compound & symmetry & theory & formation energy from the elements [eV per atom] & experiment \\
\hline
TaNiAs & Pnma & r2SCAN+rVV10 & -0.48 & - \\
Sm4IrTl & No. 216 & DFT-r2SCAN & -0.58 & - \\
GaGeSb & No. 164 & r2SCAN+rVV10 & -0.05 & - \\
Y5Ti3N8 & R-3m & DFT-r2SCAN & -1.81 & - \\
Cu2HgIn2S5 & No. 20 & DFT-HSE06 & -0.56 & - \\
Sr4As2O & No. 139 & DFT-HSE06 & -1.72 & - \\
Th3SiBi2 & No. 70 & r2SCAN+rVV10 & -0.81 & - \\
As8S3 & R-3m & r2SCAN+rVV10 & -0.03 & - \\
CsPrMnTe3 & No. 63 & r2SCAN+rVV10 & -1.34 & - \\
Hf2Zr2C3 & No. 15 & DFT-r2SCAN & -0.96 & - \\
SiTeS & No. 55 & DFT-HSE06 & -0.42 & - \\
GaTe & R-3m & HSE06+D3 & -0.39 & GaTe (C2/m): formation enthalpy = -78 kJ/mol (298 K, calorimetry) \\